crystal & symmetry & method & result \\
\hline
H7YbZr2 & I4mm & r2SCAN meta-GGA & enthalpy of formation -0.64 eV/atom \\
CuGaV & I4mm & r2SCAN meta-GGA & total magnetic moment per atom 0.00 μB/atom \\
Ag2Cl8CsTc & P-1 & r²SCAN+rVV10 & per-atom electron population of the occupied Cl(3p) states 5.4; VBM-referenced center of mass of the occupied Cl 3p partial DOS -2.77 eV \\
B2HfTa & Amm2 & r2SCAN meta-GGA & computed E_g 0.00 eV \\